Simulation summary

Compound  Symmetry  Functional  Remark  Theoretical energy gap [eV]
TiPdCuGa  F$\bar{4}$3m  hybrid DFT (HSE06)  -  0.0
Gd2Mo4O15  P-1  hybrid DFT (HSE06)  -  3.8
Ba$_2$FePtO$_6$  R$\bar{3}$m  hybrid DFT (HSE06)  -  0.3
Li$_2$DyYS$_4$  P2/m  hybrid DFT (HSE06)  4f levels left out  2.9